Computed values

At the PBE0@PBE level, trigonal ordered Sn0.5Si0.5O2 (P321) shows a calculated band gap of 4.80 eV.
At the PBE+D3(BJ) level, monoclinic ordered CdS0.75Se0.25 (Cm) (under 6 GPa) shows a calculated band gap of 1.14 eV.